Calculated properties

Compound	Symmetry	Case	Method	Result
monoclinic TiGeWO6	Cc	-	r2SCANh	static dielectric constant 42.4
orthorhombic CaAlSiO3N	Pnma	-	a fit to the RPA's screening (on r2SCAN's bands)	inverse range of the screening 1.50 Å⁻¹
Ca3Al2Ge3O12 garnet	-	-	r2SCAN, without spin-orbit coupling, over all directions	mean electron effective mass 0.39 m_e
Ta2VRe2	I4mm	(107) surface	DFT-r2SCAN	surface energy 3.42 J/m2
orthorhombic BaO2 (barium peroxide)	Pnnm	-	DFT-HSE06	calculated least direct gap 5.19 eV
AlCrV2O8	C2/m	-	r2SCAN+U	density 3.76 g/cm³; energy above competing phases 20 meV/atom
Ag2PdPtS4	C2/m	-	DFT-HSE06	calculated least direct gap 1.44 eV; density 6.48 g/cm³; energy above competing phases 46 meV/atom
rhombohedral CoBe6	R-3	-	DFT (LDA)	volume 7.8 Å³/atom
orthorhombic LaBO3 (lanthanum borate)	Cmcm	-	DFT-r2SCAN	Debye mean of the sound speeds 3.47 km/s; highest sound speed in any direction 7.55 km/s; lowest sound speed in any direction 2.71 km/s; acoustic impedance of a polycrystal 29.7 MRayl; least lattice thermal conductivity at 300 K by Cahill's model 1.05 W/(m K)
trigonal RePt2	P-3m1	-	optB86b-vdW	density 21.17 g/cm³; energy above competing phases 87 meV/atom; states at Fermi level 0.96 per eV per atom
rhombohedral MgGe2Si2Se2	R-3m	-	HSE06+D3	formation energy -0.52 eV/atom
cubic In4Bi3	I-43d	-	DFT-r2SCAN	shear modulus 12 GPa; Young's modulus 33 GPa
monoclinic ZrNb5C5	C2/m	(2 0 1)-oriented surface	DFT-r2SCAN	work function 3.34 eV
BeAlCrSe4	Imma	-	DFT-r2SCAN	largest atomic moment 2.87 μB; magnetisation 0.00 T; lead of parallel spins over the best other order -10 meV per magnetic atom
tetragonal CsCuO	I4/mmm	temperature: 300	r2SCAN+U	lattice thermal conductivity in its best direction at 300 K by the Boltzmann equation in r2SCAN+U 1.33 W/(m K); mean lattice thermal conductivity with one isotope of each element at 300 K by the Boltzmann equation in r2SCAN+U 1.23 W/(m K); share of the heat-carrying phonons' scattering that is by four-phonon collisions at 300 K by the Boltzmann equation in r2SCAN+U 12.0 %; free path beyond which half of the heat is carried at 300 K by the Boltzmann equation in r2SCAN+U 14.1 nm; lattice thermal conductivity along a at 300 K by the Boltzmann equation in r2SCAN+U 1.18 W/(m K); lattice thermal conductivity along b at 300 K by the Boltzmann equation in r2SCAN+U 1.18 W/(m K)
orthorhombic RbBa3Ca12Nb16O48	Pmmm	-	DFT-r2SCAN	density 5.31 g/cm³; energy above competing phases 55 meV/atom; cohesive energy 6.43 eV/atom; states at Fermi level 0.29 per eV per atom